DFT results

Calculations on Sr2SF2 in P-3m1 with PBE0, of the electrons alone, at long wavelengths yield a birefringence Δn of 0.067 and an index of refraction (n) of 1.718.